r²SCAN gives the (Ti_Hf + C_O) complex in monoclinic HfO2 in P21/c (charge +2, on the O site with 3 Hf at 2.04 to 2.14 Å, atom: Ti with 6 O at 1.95 to 2.32 Å and 1 C at 1.98 Å, part of the defect) a ground-state q_Bader(Ti) of 2.08 e.

r²SCAN predicts that interstitial Ti in amorphous Si3N4 (charge 0, mean over cells) (remark: a learned potential made the glass; charge or spin leaves the guest in some cells) has a Bader charge of Ti at the transition state of migration of 1.68 e, a total spin magnetic moment at the top of the migration barrier of 0.5 Bohr magnetons, a nearest-neighbor distance of Ti at the transition state of migration of 1.91 angstrom and a glass strain energy at the top of the migration barrier of 8.32 eV.

r²SCAN on r²SCAN+rVV10 geometries gives a surface Ti atom (bonded to 5 N, and to Al of the adsorbate; 0.1 Å below the adsorbate-free surface's top heavy atom) beside the adsorbed product of the step AlMe3 → AlMe2* + Me* on pristine TiN(100) (coverage 0.86 per nm²) (remark: the program warned about the relaxation's electronic state; the product may have lower forms) a Bader atomic charge q(Ti) in the electronic ground state of 1.60 e and a Bader charge on Ti in the core-hole state, including the charge of the hole of 1.20 e.